Calculated properties

1. Fe₂Si₄O₁₁ (space group P1̄): r²SCAN+U+rVV10 atomic volume 13.7 Å^3/atom
2. La₂ZnO₄ (lanthanum zinc oxide) (space group P4₂/ncm): r²SCAN+U calculated energy gap 1.93 eV
3. Sc-Ag-Ga-Al compound Sc₄Ag₂GaAl (space group P4/mmm), (112) surface: r2SCAN work function Φ 3.91 eV
4. Hf₄Se₇S (space group P3m1), shells: S 3p Se 4p: PBEsol-1/2 on S 3p and Se 4p PBEsol-1/2 direct–fundamental gap difference with corrected S-3p and Se-4p states 0.10 eV